Simulation summary

Pd-Ni compound PdNi<sub>4</sub> in R-3m, rhombohedral / MACE-MPA-0 (machine-learned potential) / bulk modulus K: 203 GPa
calcium magnesium telluride (CaMg<sub>3</sub>Te<sub>8</sub>) in R-3, rhombohedral / SevenNet-0 (machine-learned potential) / bulk modulus K: 36 GPa
ordered LiGa<sub>0.5</sub>Al<sub>0.5</sub>O<sub>2</sub> in C222<sub>1</sub>, orthorhombic / PBEsol / bulk modulus K: 92 GPa
Ru-Cu-Al compound Ru<sub>2</sub>Cu<sub>3</sub>Al<sub>5</sub> in C2/m, monoclinic / PBEsol / bulk modulus K: 162 GPa